ScBi₃S₆ (#148) by DFT-LDA -> enthalpy of formation -0.78 eV atom⁻¹
V₂Sn (#139) by r²SCAN -> atomic volume 15.7 Å³/atom
InAl₃PSb₃ (#160), uniaxial [11-20] strain of -2% by GGA-PBEsol -> strain energy 2.885 meV per atom, uniaxial stress σ (positive in tension) -1.655 GPa
Li₇Sb (#187) by GGA-PBEsol -> enthalpy of formation -0.26 eV atom⁻¹
Rb2PdF6 (P-3m1) by SevenNet-l3i5 (machine-learned potential) -> polycrystalline shear modulus in the Voigt-Reuss-Hill approximation 7.79 GPa, Hill-averaged Young's modulus 20.70 GPa, elastic modulus C11 42.23 GPa, elastic modulus C12 16.68 GPa, elastic modulus C13 12.27 GPa, elastic modulus C33 23.70 GPa
Ba₂CaS₃ (#164) by LC-ωPBE -> calculated minimum direct energy gap 8.349 eV
In₄Se₃S (#160), (0001)-plane biaxial strain: +2% by DD-r2SCANH -> calculated energy band gap 1.15 eV
CaMg2Sb2 (P-3m1), +2% biaxial strain in the (0001) plane by GGA-PBEsol (remark: without LO-TO splitting) -> highest optical phonon frequency at Γ 239 cm⁻¹
Tl2SCl6 (Immm), on the lattice of K2SCl6 by r²SCAN (remark: without LO-TO splitting) -> highest optical phonon frequency at Γ 333 cm⁻¹
chalcopyrite copper aluminum diselenide, uniaxial [110] strain of +2.25% by HSE -> calculated energy band gap 2.23 eV [expt.: unstrained CuAlSe2 (I-42d): band gap = 2.67 eV (direct)]
Ga₃Al₂N₅ (#119) by GGA-PBEsol -> enthalpy of formation -0.93 eV atom⁻¹
Cu₃In₃SeS₅ (#157) by SOGGA -> atomic volume 21.1 Å³/atom
Si₂SnGe (#9) by HSEsol -> calculated minimum direct energy gap 0.981 eV
magnesium tantalate (#44) by MACE-MPA-0 (machine-learned potential) -> polycrystalline shear modulus in the Voigt-Reuss-Hill approximation 88.90 GPa, Hill-averaged Young's modulus 226.3 GPa, Poisson's ratio (Voigt–Reuss–Hill average) 0.273, isotropic aggregate VP 6.315 km/s, transverse elastic wave velocity in the polycrystal 3.530 km/s, Debye temperature derived from elastic moduli 504.5 K
InAl₂N₃ (#156), uniaxial [0001] strain of +1.5% by MACE-MPA-0 (machine-learned potential) -> atomic volume 12.3 Å³/atom
CoCuGa₂ (#119) by MACE-MPA-0 (machine-learned potential) -> atomic volume 12.8 Å³/atom